Simulation summary

Calculations on AgTaBr6 (space group C2/m) with r2SCAN+rVV10 shifted to the HSE06 gap yield a theoretical absorption onset relative to the band gap of 0.51 eV, a direct absorption onset at α = 10 μm⁻¹ of 2.84 eV, an optical absorption coefficient for vertical transitions at a wavelength of 589 nm of 0.29 per μm and an ideal solar cell efficiency η (thickness L = 0.5 μm, direct absorption) of 14.3 %.

Calculations on RbKSeS (space group P3m1, no. 156) with r2SCAN+rVV10 shifted to the HSE06 gap yield a theoretical absorption onset relative to the band gap of 0.58 eV, a direct absorption onset at α = 10 μm⁻¹ of 4.33 eV, an optical absorption coefficient for vertical transitions at a wavelength of 589 nm of 0.00 per μm and an ideal solar cell efficiency η (thickness L = 0.5 μm, direct absorption) of 6.4 %.

Calculations on K2V8O21 (space group C2/m) with r2SCAN shifted to the HSE06 gap yield a theoretical absorption onset relative to the band gap of 0.30 eV, a direct absorption onset at α = 10 μm⁻¹ of 3.10 eV, an optical absorption coefficient for vertical transitions at a wavelength of 589 nm of 0.00 per μm and an ideal solar cell efficiency η (thickness L = 0.5 μm, direct absorption) of 7.6 %.

Calculations on BaMg$_3$GeN$_4$ (space group Cm, no. 8) with r2SCAN shifted to the HSE06 gap yield a theoretical absorption onset relative to the band gap of 0.13 eV, a direct absorption onset at α = 10 μm⁻¹ of 3.51 eV, an optical absorption coefficient for vertical transitions at a wavelength of 589 nm of 0.00 per μm and an ideal solar cell efficiency η (thickness L = 0.5 μm, direct absorption) of 6.7 %.

Calculations on WMo$_2$S$_6$ (space group P3m1, no. 156) with r2SCAN+rVV10 shifted to the HSE06 gap yield a theoretical absorption onset relative to the band gap of 0.63 eV, a direct absorption onset at α = 10 μm⁻¹ of 2.27 eV, an optical absorption coefficient for vertical transitions at a wavelength of 589 nm of 1.7 per μm and an ideal solar cell efficiency η (thickness L = 0.5 μm, direct absorption) of 14.1 %.

With r2SCAN shifted to the HSE06 gap, we obtain for Li2MnTi2S6 (space group C2/m) a theoretical absorption onset relative to the band gap of 0.15 eV, a direct absorption onset at α = 10 μm⁻¹ of 1.13 eV, an optical absorption coefficient for vertical transitions at a wavelength of 589 nm of 12 per μm and an ideal solar cell efficiency η (thickness L = 0.5 μm, direct absorption) of 26.5 %.

With r2SCAN+rVV10 shifted to the HSE06 gap, we obtain for Ra$_3$SrPo$_4$ (space group Cmmm, no. 65) a theoretical absorption onset relative to the band gap of 0.16 eV, a direct absorption onset at α = 10 μm⁻¹ of 2.70 eV, an optical absorption coefficient for vertical transitions at a wavelength of 589 nm of 0.00 per μm and an ideal solar cell efficiency η (thickness L = 0.5 μm, direct absorption) of 14.8 %.

With r2SCAN+U+rVV10 shifted to the HSE06 gap, we obtain for Rb2MoIBr5 (space group I4mm) a theoretical absorption onset relative to the band gap of 0.65 eV, a direct absorption onset at α = 10 μm⁻¹ of 2.12 eV, an optical absorption coefficient for vertical transitions at a wavelength of 589 nm of 8.2 per μm and an ideal solar cell efficiency η (thickness L = 0.5 μm, direct absorption) of 17.3 %.

With r2SCAN+U shifted to the HSE06 gap, we obtain for Li$_2$Fe(PO$_4$)$_2$ (space group P-1, no. 2) a theoretical absorption onset relative to the band gap of 0.00 eV, a direct absorption onset at α = 10 μm⁻¹ of 2.52 eV, an optical absorption coefficient for vertical transitions at a wavelength of 589 nm of 0.00 per μm and an ideal solar cell efficiency η (thickness L = 0.5 μm, direct absorption) of 12.1 %.

With r2SCAN shifted to the HSE06 gap, we obtain for trigonal YCuZnAs2 (space group P3m1, #156) a theoretical absorption onset relative to the band gap of 0.86 eV, a direct absorption onset at α = 10 μm⁻¹ of 1.80 eV, an optical absorption coefficient for vertical transitions at a wavelength of 589 nm of 46 per μm and an ideal solar cell efficiency η (thickness L = 0.5 μm, direct absorption) of 6.6 %.

With r2SCAN shifted to the HSE06 gap, we obtain for LaAuOTe (space group Cmme, no. 67) a theoretical absorption onset relative to the band gap of 1.02 eV, a direct absorption onset at α = 10 μm⁻¹ of 2.68 eV, an optical absorption coefficient for vertical transitions at a wavelength of 589 nm of 0.58 per μm and an ideal solar cell efficiency η (thickness L = 0.5 μm, direct absorption) of 10.4 %.

Calculations on 2H-TaSe$_2$ with r2SCAN+rVV10 shifted to the HSE06 gap yield a theoretical absorption onset relative to the band gap of 0.01 eV, a direct absorption onset at α = 10 μm⁻¹ of 0.65 eV, an optical absorption coefficient for vertical transitions at a wavelength of 589 nm of 11 per μm and an ideal solar cell efficiency η (thickness L = 0.5 μm, direct absorption) of 14.9 %.

Calculations on K2BiPuS4 (space group P2/m) with r2SCAN+rVV10 shifted to the HSE06 gap yield a theoretical absorption onset relative to the band gap of 0.35 eV, a direct absorption onset at α = 10 μm⁻¹ of 4.04 eV, an optical absorption coefficient for vertical transitions at a wavelength of 589 nm of 0.00 per μm and an ideal solar cell efficiency η (thickness L = 0.5 μm, direct absorption) of 5.7 %.

Calculations on CsNaNbF$_6$ (space group P-31c, no. 163) with r2SCAN shifted to the HSE06 gap yield a theoretical absorption onset relative to the band gap of 5.54 eV, a direct absorption onset at α = 10 μm⁻¹ of 8.32 eV, an optical absorption coefficient for vertical transitions at a wavelength of 589 nm of 0.00 per μm and an ideal solar cell efficiency η (thickness L = 0.5 μm, direct absorption) of 0.5 %.

With r2SCAN+rVV10 shifted to the HSE06 gap, we obtain for Tl3TbTm2Se6 (space group C2/m) (remark: 4f levels left out) a theoretical absorption onset relative to the band gap of 1.30 eV, a direct absorption onset at α = 10 μm⁻¹ of 3.40 eV, an optical absorption coefficient for vertical transitions at a wavelength of 589 nm of 0.00 per μm and an ideal solar cell efficiency η (thickness L = 0.5 μm, direct absorption) of 3.2 %.

With r2SCAN shifted to the HSE06 gap, we obtain for CaAc$_2$H$_8$ (space group Immm, no. 71) a theoretical absorption onset relative to the band gap of 1.08 eV, a direct absorption onset at α = 10 μm⁻¹ of 3.76 eV, an optical absorption coefficient for vertical transitions at a wavelength of 589 nm of 0.00 per μm and an ideal solar cell efficiency η (thickness L = 0.5 μm, direct absorption) of 0.9 %.

With r2SCAN+rVV10 shifted to the HSE06 gap, we obtain for RbAgSe$_3$ (space group C2/c, no. 15) a theoretical absorption onset relative to the band gap of 0.57 eV, a direct absorption onset at α = 10 μm⁻¹ of 1.84 eV, an optical absorption coefficient for vertical transitions at a wavelength of 589 nm of 11 per μm and an ideal solar cell efficiency η (thickness L = 0.5 μm, direct absorption) of 17.1 %.

Calculations on monoclinic Ga2TeSeS (space group Cc, #9) with r2SCAN+rVV10 shifted to the HSE06 gap yield a theoretical absorption onset relative to the band gap of 0.06 eV, a direct absorption onset at α = 10 μm⁻¹ of 3.10 eV, an optical absorption coefficient for vertical transitions at a wavelength of 589 nm of 0.00 per μm and an ideal solar cell efficiency η (thickness L = 0.5 μm, direct absorption) of 13.2 %.

With r2SCAN+rVV10 shifted to the HSE06 gap, we obtain for Na3Ba3SbAs2 (space group P-62m) a theoretical absorption onset relative to the band gap of 0.11 eV, a direct absorption onset at α = 10 μm⁻¹ of 2.29 eV, an optical absorption coefficient for vertical transitions at a wavelength of 589 nm of 5.5 per μm and an ideal solar cell efficiency η (thickness L = 0.5 μm, direct absorption) of 28.1 %.

Calculations on NaGa4I5 (space group I4/m) with r2SCAN+rVV10 shifted to the HSE06 gap yield a theoretical absorption onset relative to the band gap of 0.03 eV, a direct absorption onset at α = 10 μm⁻¹ of 2.77 eV, an optical absorption coefficient for vertical transitions at a wavelength of 589 nm of 0.00 per μm and an ideal solar cell efficiency η (thickness L = 0.5 μm, direct absorption) of 16.8 %.

With r2SCAN shifted to the HSE06 gap, we obtain for YCrSe$_3$ (space group Pnma, no. 62) a theoretical absorption onset relative to the band gap of 0.51 eV, a direct absorption onset at α = 10 μm⁻¹ of 1.72 eV, an optical absorption coefficient for vertical transitions at a wavelength of 589 nm of 22 per μm and an ideal solar cell efficiency η (thickness L = 0.5 μm, direct absorption) of 18.4 %.

With r2SCAN+rVV10 shifted to the HSE06 gap, we obtain for Cs$_3$Er$_2$NpS$_6$ (space group C2/m, no. 12) (remark: 4f levels left out) a theoretical absorption onset relative to the band gap of 0.08 eV, a direct absorption onset at α = 10 μm⁻¹ of 3.99 eV, an optical absorption coefficient for vertical transitions at a wavelength of 589 nm of 3.9 per μm and an ideal solar cell efficiency η (thickness L = 0.5 μm, direct absorption) of 24.0 %.

Calculations on V3O4F2 (space group P1) with r2SCAN+U shifted to the HSE06 gap yield a theoretical absorption onset relative to the band gap of 0.03 eV, a direct absorption onset at α = 10 μm⁻¹ of 1.35 eV, an optical absorption coefficient for vertical transitions at a wavelength of 589 nm of 35 per μm and an ideal solar cell efficiency η (thickness L = 0.5 μm, direct absorption) of 31.7 %.

With r2SCAN shifted to the HSE06 gap, we obtain for Li7B18Cl (space group Amm2) a theoretical absorption onset relative to the band gap of 0.90 eV, a direct absorption onset at α = 10 μm⁻¹ of 3.78 eV, an optical absorption coefficient for vertical transitions at a wavelength of 589 nm of 0.00 per μm and an ideal solar cell efficiency η (thickness L = 0.5 μm, direct absorption) of 4.8 %.

Calculations on Cs$_2$Sr$_2$BiSb (space group P4mm, no. 99) with r2SCAN shifted to the HSE06 gap + spin-orbit coupling yield a theoretical absorption onset relative to the band gap of 0.41 eV, a direct absorption onset at α = 10 μm⁻¹ of 2.18 eV, an optical absorption coefficient for vertical transitions at a wavelength of 589 nm of 8.3 per μm and an ideal solar cell efficiency η (thickness L = 0.5 μm, direct absorption) of 23.5 %.

Calculations on NaHgCdF6 (space group Pc) with r2SCAN shifted to the HSE06 gap yield a theoretical absorption onset relative to the band gap of 0.03 eV, a direct absorption onset at α = 10 μm⁻¹ of 1.95 eV, an optical absorption coefficient for vertical transitions at a wavelength of 589 nm of 18 per μm and an ideal solar cell efficiency η (thickness L = 0.5 μm, direct absorption) of 25.2 %.

With r2SCAN shifted to the HSE06 gap, we obtain for Cs$_4$AmO$_6$ (space group R-3c, no. 167) a theoretical absorption onset relative to the band gap of 0.29 eV, a direct absorption onset at α = 10 μm⁻¹ of 2.77 eV, an optical absorption coefficient for vertical transitions at a wavelength of 589 nm of 0.00 per μm and an ideal solar cell efficiency η (thickness L = 0.5 μm, direct absorption) of 8.7 %.

Calculations on Na2Tb2ZrSe6 (space group C2/m) with r2SCAN+rVV10 shifted to the HSE06 gap (remark: 4f levels left out) yield a theoretical absorption onset relative to the band gap of 0.72 eV, a direct absorption onset at α = 10 μm⁻¹ of 2.86 eV, an optical absorption coefficient for vertical transitions at a wavelength of 589 nm of 0.00 per μm and an ideal solar cell efficiency η (thickness L = 0.5 μm, direct absorption) of 5.8 %.

Calculations on Cu$_2$NiAsO$_6$ (space group C2/c, no. 15) with r2SCAN+U shifted to the HSE06 gap yield a theoretical absorption onset relative to the band gap of 0.07 eV, a direct absorption onset at α = 10 μm⁻¹ of 2.51 eV, an optical absorption coefficient for vertical transitions at a wavelength of 589 nm of 0.00 per μm and an ideal solar cell efficiency η (thickness L = 0.5 μm, direct absorption) of 13.1 %.

Calculations on CsRbPb2Sb2 (space group P3m1) with r2SCAN shifted to the HSE06 gap + spin-orbit coupling yield a theoretical absorption onset relative to the band gap of 0.04 eV, a direct absorption onset at α = 10 μm⁻¹ of 1.24 eV, an optical absorption coefficient for vertical transitions at a wavelength of 589 nm of 28 per μm and an ideal solar cell efficiency η (thickness L = 0.5 μm, direct absorption) of 6.4 %.

Calculations on SrAg$_2$NpCl$_8$ (space group P-1, no. 2) with r2SCAN+rVV10 shifted to the HSE06 gap yield a theoretical absorption onset relative to the band gap of 0.02 eV, a direct absorption onset at α = 10 μm⁻¹ of 5.24 eV, an optical absorption coefficient for vertical transitions at a wavelength of 589 nm of 0.00 per μm and an ideal solar cell efficiency η (thickness L = 0.5 μm, direct absorption) of 12.1 %.

With r2SCAN shifted to the HSE06 gap, we obtain for SrCuSbS3 (space group Pbam) a theoretical absorption onset relative to the band gap of 0.29 eV, a direct absorption onset at α = 10 μm⁻¹ of 2.73 eV, an optical absorption coefficient for vertical transitions at a wavelength of 589 nm of 0.10 per μm and an ideal solar cell efficiency η (thickness L = 0.5 μm, direct absorption) of 15.4 %.